Calculated properties

Within DFT-PBEsol, Cd1 Mg1 Sc8 Zr2 (I4/mmm) (ε_biax = +0.8% in the (110) plane) is found to have a min. optical phonon freq. at Γ (imag. as negative) of 68.90 cm^-1.
Within DFT-HSE06, LaAg3AuIn (R3m) is found to have a calculated energy gap of 0.28 eV.
Cu2 Ge1 Mg1 Te4 (I4̄2m) was studied in PET-OMat-S+D3(BJ) (machine-learned potential), where its bulk modulus B_0 equals 51 GPa.
Ag3 Au1 Te2 (R32) was studied in DFT-r2SCAN, where its a-axis lattice constant equals 7.720 Å, its lattice constant c equals 8.885 Å, its density ρ equals 8.428 g/cm^3, its mean nearest-neighbor separation equals 2.756 Å and its mean Te–neighbor distance (7 nearest neighbors) equals 2.918 Å. Measurements on Ag3 Au1 Te2 (petzite, cubic, I4132) find a density of 8.7 g/cm³.
BS (P-3m1) was studied in r2SCAN+D3(BJ), where its volume per atom equals 13.8 A^3/atom.
La3 O6 Y1 (Cm) was studied in PET-OMat-S (machine-learned potential), where its mixing enthalpy with respect to P3̄m1 La₂O₃ and P3̄m1 Y₂O₃ equals 16.82 meV per atom.
Within DFT-PBEsol, Ca1 Na1 S2 Tl1 (C2/m) is found to have a volume per atom of 25.0 A^3/atom.
Y2SiMoO8 (I-4) (-1.2% biaxial strain in the (001) plane) was studied in SevenNet-0+D3(BJ) (machine-learned potential), where its volume per atom equals 11.6 A^3/atom.